First-principles data

NaSrZrSbO6 (No. 216) / DFT-HSE06 / calculated electronic band gap 5.48 eV
LuB3C (Cmmm) / DFT-r2SCAN / mean atomic volume 10.6 Å³/atom
RbMgAlF6 (No. 74) / DFT-r2SCAN / ρ 3.37 g/cm3 / signed distance to the hull of all other phases (positive above) -20 meV/atom / E_coh 4.99 eV per atom
KCu2NbS4 (No. 3) / DFT-r2SCAN / ρ 3.18 g/cm3 / signed distance to the hull of all other phases (positive above) 7 meV/atom / E_coh 4.35 eV per atom
Rb2NaFe3O6 (No. 24) / DFT-r2SCAN / maximum atomic magnetic moment μ_max 3.50 μ_B / spontaneous magnetization 0.00 T / lowest energy among non-FM spin configurations, referenced to FM -439 meV per magnetic atom
ZrTaN2 (No. 194) / DFT-r2SCAN / ρ 11.09 g/cm3 / N(E_F) 0.446 per eV per atom
CsAgCdTe2 (No. 119) / r2SCAN+rVV10 / total magnetic moment per atom 0.00 Bohr magnetons per atom
BaSrCr2O4 (No. 123) / DFT-r2SCAN / ρ 5.64 g/cm3 / E_coh 5.24 eV per atom
Tl4CaTe3 (No. 140) / r2SCAN+rVV10 / heat of formation -0.72 eV per atom
NaMgF3 (R3c) / r2SCAN+U / total magnetic moment per atom 0.00 Bohr magnetons per atom
SrAuF (No. 129) / DFT-r2SCAN / ion-clamped dielectric constant (r²SCAN) 9.80
CsVI3 (No. 194) / r2SCAN+rVV10 / calculated smallest direct band-gap energy E_g,dir 2.17 eV
Sr2BC2N2(CN) (No. 8) / r2SCAN, on the structure from r2SCAN, of the electrons alone, at long wavelengths / r2SCAN refractive index 2.215 / optical birefringence from the r2SCAN functional 0.792
SrNi3O6 (P2/m) / DFT-r2SCAN / calculated smallest direct band-gap energy E_g,dir 0.49 eV
tetragonal BiOBr / vdW-DF3-opt2 / heat of formation -1.24 eV per atom [experimental value: formation enthalpy -297 kJ/mol]
UNi2P2 (I4/mmm) / DFT-PBEsol / f → unoccupied band transition energy within Hubbard-I 3.5 eV